crystal & space group & case & theory & result \\
\hline
magnesium aluminum bismuth oxide (Mg$_{2}$AlBiO$_{6}$) & R3 & - & RS-DDH & calculated HOMO-LUMO gap 3.688 eV \\
Cu8Si & I4/mmm & (100) surface, 15.0 Å film & DFT (PBEsol) & DOS near E$_{F}$ (about ±0.2 eV) 0.304 states/eV per atom \\